DFT results

[r2SCAN meta-GGA] LaNi2GeN [Cmcm]: resistivity times mean free path along worst axis = 22.6 ×10⁻¹⁶ Ω m²
[r2SCAN meta-GGA] Ni6Zn5Si [Immm]: resistivity times mean free path along worst axis = 15.8 ×10⁻¹⁶ Ω m²